{"compound": "α-cristobalite SiO2 cut along the (101) plane and hydroxylated to 4.9 Q³ Si–OH groups per nm²", "system": "etch step (*O)2SiCl2 + HCl(g) → (*O)SiCl3 + *OH (HCl breaking the Si-O back bond; once the site has reacted with 1 HCl), 1.63 nm² cell", "method": "rev-vdW-DF2//r2SCAN+rVV10", "remark": "not checked against measurements", "energy of adsorption before reaction (negative = favourable) [eV]": -0.41, "reaction energy from separated reactants to product [eV]": 0.65, "reaction energy E_rxn of product formation at the best site located, referenced to infinitely separated reactants [eV]": -0.03}
{"compound": "LiF(100)", "system": "ligand transfer F* + TiBr4 → Br* + TiFBr3, which hands Br to a top Li atom (originally bonded to 5 F), 1.18 nm² cell", "method": "HSE06-D3(BJ)//r2SCAN+rVV10", "remark": "not checked against measurements", "adsorption energy of the reactant in the initial state, negative when bound [eV]": -0.92, "energy of the separated products relative to the separated reactants [eV]": -0.02}
{"compound": "Si(100)-(2×1), with one I on each dimer atom", "system": "etch step (*Si)2(*SiI)SiI + HCl(g) → (*Si)2SiICl + *SiHI (HCl breaking the Si-Si dimer bond), 1.18 nm² cell", "method": "rev-vdW-DF2//r2SCAN+rVV10", "remark": "not checked against measurements; includes the strain of a crowded layer", "energy of adsorption before reaction (negative = favourable) [eV]": -0.21, "reaction energy from separated reactants to product [eV]": 0.97}
{"compound": "(0001)-oriented beta-Si3N4 with surface concentrations of 6.0 NH2/nm2 and 6.0 NH/nm2", "system": "reaction N-ZrCl(NH2)2* + NH3 → N-Zr(NH2)3* + HCl (co-reactant's ligand exchange; following N-H* + ZrCl4 → N-ZrCl3* + HCl and then N-ZrCl3* + NH3 → N-ZrCl2(NH2)* + HCl and then N-ZrCl2(NH2)* + NH3 → N-ZrCl(NH2)2* + HCl; the grafted Zr is bonded to one N and three NH2 of the surface), 1.50 nm² cell", "method": "RPBE//r2SCAN+rVV10", "remark": "not checked against measurements", "pre-reaction adsorption energy (negative = energetically favorable) [eV]": -0.19, "E_rxn (non-interacting reactants to non-interacting products) [eV]": 1.58, "overall reaction energy at the most favourable site found (isolated reactants → isolated products) [eV]": 1.55, "ΔE_rxn from separated reactants to products still adsorbed on the surface [eV]": 0.22, "gaseous product desorption energy [eV]": 1.36}
{"compound": "bare (001) surface of monoclinic HfO2", "system": "etch step CH2F2(g) → CH2F (on 1 Hf and 1 O) + F (on 2 Hf), with the surface's Hf-O parted (CH2F2 breaking its C-F bond), 1.06 nm² cell", "method": "rev-vdW-DF2//r2SCAN+rVV10", "remark": "not checked against measurements; the surface is metastable, as it has a lower form", "adsorption energy of the reactant in the initial state, negative when bound [eV]": -0.61, "reaction energy from the separated reactants to the product [eV]": -3.05}
{"compound": "Ge(111) with one H atom bonded to every first-layer Ge atom", "system": "reaction Ge-H* + InMe3 → Ge-InMe2* + CH4 (ligand exchange on a hydrogen-ended surface), 1.25 nm² cell", "method": "HSE06-D3(BJ)//r2SCAN+rVV10", "remark": "not checked against measurements", "ΔE_ads before reaction (negative if bound) [eV]": -0.58, "reaction energy with both reactants and products at infinite separation [eV]": -1.60, "reaction energy to the adsorbed product state, referenced to the separated reactants, before desorption [eV]": -1.78, "product desorption energy [eV]": 0.18}
{"compound": "chlorinated α-Al2O3(0001) with terminal Cl at 5.1 nm⁻² and bridging OH at 5.1 nm⁻²", "system": "reaction O-H* + SiH(NMe2)3 → O-SiH(NMe2)2* + HNMe2 (first ligand exchange), 1.37 nm² cell", "method": "HSE06-D3(BJ)//r2SCAN+rVV10", "remark": "not checked against measurements", "ΔE_ads before reaction (negative if bound) [eV]": -0.56, "reaction energy with both reactants and products at infinite separation [eV]": 0.84, "reaction energy from separated reactants to separated products, best site found [eV]": -0.23, "reaction energy to the adsorbed product state, referenced to the separated reactants, before desorption [eV]": 0.40, "product desorption energy [eV]": 0.44}